Simulation summary

r2SCAN gives VFeSb (F-43m) (on the lattice of NbFeSb) (remark: doubtful) a maximum local spin moment of 2.077 μB.
LDA gives Hf3VN4 (No. 123) (remark: doubtful) a maximum local spin moment of 0.108 μB.
WC gives potassium vanadium trifluoride (No. 221) (lattice parameters set to KMgF3 values) a maximum local spin moment of 2.260 μB.
LDA gives HfNiGe (No. 216) (lattice parameters set to HfNiSn values) a maximum local spin moment of 0.000 μB.
PBEsol gives titanium(II) chloride (No. 225) a maximum local spin moment of 1.551 μB.
r2SCAN gives titanium(II) fluoride (No. 225) a maximum local spin moment of 1.720 μB.